DFT results

Crystal, Space group, Functional, Result
MnScF₅, C2/c, r2SCAN+U shifted to the HSE06 gap, refractive index at long wavelengths 1.48; electronic permittivity 2.19; refractive index at 589 nm 1.49; birefringence at long wavelengths 0.043; birefringence at 589 nm 0.046; Abbe number 66
Pu₂OBr₈, Immm, r2SCAN+rVV10, energy of formation -1.4 eV per atom
BaSn₂O₂(OH)₂, P2₁/m, r2SCAN+rVV10 shifted to the HSE06 gap, refractive index at 589 nm (perpendicular to the ab plane) 2.03; refractive index at 589 nm (along a) 2.27; refractive index at 589 nm (along b) 2.34
Ti₃Al, P6₃/mmc, r2SCAN meta-GGA, wavelength (dip in reflectance) 670 nm; reflectance (dip in reflectance) 53 %
Y₃Pt₇Ga₄, C2/m, r2SCAN meta-GGA, permittivity at 633 nm (ε1) 2.3; permittivity at 633 nm (ε2) 18
Y₂PtSi₃, Imm2, r2SCAN meta-GGA, mean interband ε2 from 800 to 2500 nm 28
TiTa3Fe4, P4/mmm, r2SCAN meta-GGA, plasma frequency 4.40 eV; rms Fermi velocity 4.35 ×10⁵ m/s; resistivity times mean free path 11.7 ×10⁻¹⁶ Ω m²; lowest plasma frequency 3.56 eV; highest plasma frequency 4.77 eV; resistivity times mean free path along best axis 9.93 ×10⁻¹⁶ Ω m²
ScCuZn₂, Fm3̄m, r2SCAN meta-GGA, absorption of a small sphere in water (400 to 700 nm) 21 μm²/μm³; absorption of a small sphere in water (700 to 1350 nm) 6.0 μm²/μm³
TlTiWO₅F, Ima2, HSE06 hybrid DFT, theoretical band gap 4.3 eV
ScInMo₂O₈, P3̄m1, r2SCAN+U, "electrons per atom (filled shells, Mo 4d) 3.4; band centre from the valence band top (filled shells, Mo 4d) -4.51 eV; electrons per atom (filled shells, O 2p) 4.8; band centre from the valence band top (filled shells, O 2p) -2.86 eV"
Sc₅AuGa₂, I4/mcm, r2SCAN meta-GGA, states at Fermi level with spin-orbit coupling 0.83 per eV per atom
NdCu₄Al₈, I4/mmm, r2SCAN meta-GGA, resistivity times mean free path along worst axis 19.0 ×10⁻¹⁶ Ω m²